Calculated properties

[VO(O2)(OH)2]⁻ anion in water, roughly square pyramidal, singlet, ligand bound by 2 O; ligand, in any protonation state: peroxide
functional: B3LYP-D4/C-PCM with 12 explicit outer waters
mean vanadium–ligand oxygen bond length: 1.876 Å
V–oxo bond length (avg.): 1.605 Å
mean bond length ⟨V–OH⟩: 1.807 Å
number of H-bonds donated to outer-shell waters: 2
count of accepted hydrogen bonds from outer-sphere water: 5

aqueous [VO(H2O2)(O2)2]⁻, roughly pentagonal pyramidal, singlet, ligand bound by 4 O and 1 OH, protonated at O and coordinated O; ligand, in any protonation state: peroxide
functional: B3LYP-D4/C-PCM with 12 explicit outer waters
mean vanadium–ligand oxygen bond length: 1.870 Å
mean bond length from V to the ligand's OH: 2.047 Å
V–oxo bond length (avg.): 1.607 Å
number of H-bonds donated to outer-shell waters: 2
count of accepted hydrogen bonds from outer-sphere water: 7